{"compound": "HfNb2MnP2", "space_group": "Pmn21", "method": "PBEsol", "lattice constant a [Å]": 3.457, "b-axis lattice constant [Å]": 6.551, "unit cell dimension c [Å]": 7.824, "calculated density [g/cm3]": 9.019, "average distance from each atom to its closest neighbor [Å]": 2.480, "average distance from Hf to its 6 nearest neighbors [Å]": 2.562}
{"compound": "BiTeI", "space_group": "P3m1", "method": "r2SCAN+D3(BJ)", "lattice constant a [Å]": 4.364, "unit cell dimension c [Å]": 7.023, "calculated density [g/cm3]": 6.646, "average distance from each atom to its closest neighbor [Å]": 3.119, "mean spacing of neighbouring layers [Å]": 7.023, "experimental value": "a = 4.31, c = 6.83 Å (CdI2 type (C6)), density = 6.91 g/cm³"}
{"compound": "graphite (C)", "space_group": "P63/mmc", "system": "Li substituting for C (site 1 of 2), 1 in 48", "method": "rVV10", "lattice constant a [Å]": 2.475, "unit cell dimension c [Å]": 6.896, "⟨dNN⟩ (dopant site, 3-fold coordination) [Å]": 2.073, "relative change in volume per atom [%]": 3.241}
{"compound": "Hg2Zn4Se3Te3", "space_group": "P3m1, #156", "system": "Sb_Te (site 2 of 3), 1 in 9", "method": "PBEsol", "lattice constant a [Å]": 4.208, "unit cell dimension c [Å]": 21.13, "⟨dNN⟩ (dopant site, 4-fold coordination) [Å]": 2.578, "relative change in volume per atom [%]": -0.545}
{"compound": "MgCdSSe", "space_group": "P3m1", "system": "Cu substituting for Mg, 1 in 9", "method": "PBEsol", "lattice constant a [Å]": 4.147, "unit cell dimension c [Å]": 6.745, "⟨dNN⟩ (dopant site, 4-fold coordination) [Å]": 2.376, "relative change in volume per atom [%]": -1.243}
{"compound": "LiBeIrCu", "space_group": "F-43m, #216", "method": "r2SCAN", "lattice constant a [Å]": 5.550}
{"compound": "CrAsBr", "space_group": "P3m1, #156", "system": "S_Br, 1 in 9", "method": "rev-vdW-DF2", "lattice constant a [Å]": 3.556, "unit cell dimension c [Å]": 5.731, "⟨dNN⟩ (dopant site, 3-fold coordination) [Å]": 2.274, "relative change in volume per atom [%]": -3.945}
{"compound": "InGaSSe", "space_group": "P3m1, #156", "method": "PBE+D3(BJ)", "lattice constant a [Å]": 3.806, "unit cell dimension c [Å]": 16.10}
{"compound": "cubic Laves phase TiCo2", "system": "Mo_Ti, 1 in 8", "method": "PBEsol", "lattice constant a [Å]": 6.544, "⟨dNN⟩ (dopant site, 16-fold coordination) [Å]": 2.732, "relative change in volume per atom [%]": -0.123}
{"compound": "Ge5Sn", "space_group": "P3m1", "method": "PBEsol", "lattice constant a [Å]": 4.121, "unit cell dimension c [Å]": 10.12}
{"compound": "hcp In", "space_group": "P63/mmc", "system": "Cd substituting for In, 6.25% Cd", "method": "r2SCAN", "lattice constant a [Å]": 3.362, "unit cell dimension c [Å]": 5.430, "⟨dNN⟩ (dopant site, 12-fold coordination) [Å]": 3.310, "relative change in volume per atom [%]": -1.108}
{"compound": "Hf2TiN3", "space_group": "P-3m1, #164", "method": "PBEsol", "lattice constant a [Å]": 3.129, "unit cell dimension c [Å]": 7.587}